Calculated properties

| Formula | Symmetry | System | Functional | Result |
|---|---|---|---|---|
| Ge (germanium) | - | substitutional Pd (PdGe) | the study of a defect (r2SCAN, against HSE06's band edges) | defect's formation energy in mid-gap, under the growth that favours it 1.54 eV |
| (1 0 7) tetragonal Eu2Pr surface | I4/mmm, #139 | - | DFT-r2SCAN | surface energy 0.6 J/m² |